DFT results

RPBE predicts that the (112) face of PtZn3 [I4/mmm, #139] (slab: large) (remark: relaxed again to a volume 8% larger than its try's) has a DFT-RPBE adsorption energy E_ads of O of 0.31 eV, a ΔE_ads(CO) at the RPBE level of -0.76 eV and a relative adsorption energy Ead(O) − Ead(CO) at the RPBE level of 1.06 eV.
r2SCAN+rVV10 predicts that O24S2Se4Sn3 [P-1, #2] has a calculated Eg of 3.2 eV.
r2SCAN predicts that a neutral V_{O} center in MnO4ScTi [Imma, #74] (oxygen chemical potential at its upper limit) has a ΔEf of 6.0 eV.
r2SCAN predicts that the (001) face of GaLuO13Sn4Zr [C2/m, #12] (remark: may be polar) has a specific surface energy of 1.2 J/m2.
r2SCAN+rVV10 gives the (001) face of lithium aluminum telluride (LiAlTe2) [P-4m2, #115] (remark: may be polar) a specific surface energy of 0.9 J/m2.
r2SCAN+rVV10 gives Bi4O24Sc4Sn3Ti [Cmm2, #35] a calculated Eg of 1.4 eV.
r2SCAN gives B2Ni13Sc3 [P6/mmm, #191] a V/N of 12 A^3/atom.
HSE06 gives magnesium hexafluorozirconate (MgZrF6) [P312, #149] a calculated Eg of 9.2 eV.
r2SCAN+rVV10 gives Li2Rh3Sn [P-3m1, #164] a V/N of 14 A^3/atom.
r2SCAN+rVV10 predicts that NaO6Rb3Te2 [P-3, #147] has a magnetic moment per atom of 0.0 μB/atom.
r2SCAN predicts that V2MnSi6 [C222] has a B0 of 182 GPa.
r2SCAN predicts that ScNbFeAl3 [P-3m1] has a largest atomic magnetic moment of 2.52 Bohr magnetons, a μ0M of 0.10 T, an absolute spin polarisation at the Fermi level of 11 % and a lowest energy among non-FM spin configurations, referenced to FM of -53 meV per magnetic atom.
r2SCAN gives the (311) face of AlB2Ir5Mg2 [P4/mbm, #127] a work function of 4.7 eV.
r2SCAN+rVV10 gives the (10-1) face of AlAs2Ca3NaSe2 [P21/c, #14] a specific surface energy of 0.7 J/m2.
r2SCAN+rVV10 gives Cd8Cu16FMoSe7Sn7Te24 [Cm, #8] a G of 18 GPa and a Young's modulus of elasticity of 47 GPa.
r2SCAN predicts that NaPd4Si4 [I422] has a V/N of 18 A^3/atom.